First-principles data

Compound; Space group; System; Functional; Remark; Result
Sn4ZnTe5; I4/mmm; -; DFT-PBEsol; -; energy of formation -0.23 eV per atom
O4SeZn; I41/a; ε_[100] = +1.5%, uniaxial; r2SCAN+D3(BJ); doubtful: two programs disagree under rev-vdW-DF2; lattice constant c 13.31 Å